vdW-DF-cx run on monoclinic PtSnS2Se2 (#6), two-dimensional crystal, 1-layer-thick film (remark: doubtful) finished: E_vac − E_VBM = 5.9 eV
r²SCAN run on trigonal MoSeTe (#164), two-dimensional crystal, 1-layer-thick film (remark: doubtful) finished: E_vac − E_VBM = 4.9 eV
GGA-PBE run on stishovite (SiO2) (P42/mnm), (001) surface, 5.4 Å film finished: E_vac − E_VBM = 7.9 eV; vs lab value: SiO2 (amorphous): ionisation energy 9.4 eV
PBEsol+D3(BJ) run on orthorhombic Sb2AsClBr2 (#31), two-dimensional crystal, 1-layer-thick film (remark: doubtful: the cell's symmetry or starting geometry may have kept it from a lower structure) finished: E_vac − E_VBM = 4.6 eV
AM05 run on corundum-type indium(III) oxide (0001) surface (#167), film 7.3 angstroms in thickness finished: E_vac − E_VBM = 6.7 eV; vs lab value: In2O3 (Ia-3): ionisation energy 8.15 eV
SCAN run on zinc-blende GaSb (F-43m), (110) surface, 13.0 Å film finished: E_vac − E_VBM = 4.6 eV; vs lab value: ionisation energy 4.79 eV (single crystal, (110) face, 1x1 surface)
GGA-PBE run on orthorhombic ordered Ga0.8Al0.2Sb (100) surface (#44), film 6.6 angstroms in thickness finished: E_vac − E_VBM = 4.6 eV
BLYP run on SnSrO2, two-dimensional crystal (remark: doubtful) finished: E_vac − E_VBM = 0.6 eV
GGA-PBEsol run on chalcostibite CuSbS2 (Pnma), (100) surface, 9.0 Å film finished: E_vac − E_VBM = 5.1 eV; vs lab value: CuSbS2 (Pnma): ionisation energy 4.98 eV (XPS)
DFT-LDA run on rhombohedral BiSbTe3 (#160), two-dimensional crystal, 2 monolayers finished: E_vac − E_VBM = 5.1 eV
PW91 run on monoclinic ordered NaCl0.6I0.4 (100) surface (#12), film 12.3 angstroms in thickness finished: E_vac − E_VBM = 6.6 eV
r²SCAN run on W4S3O5, neutral sulfur monovacancy (V_{S}) (site 1 of 2) in a sheet, supercell of 36 atoms (remark: doubtful) finished: E_vac − E_VBM = 5.4 eV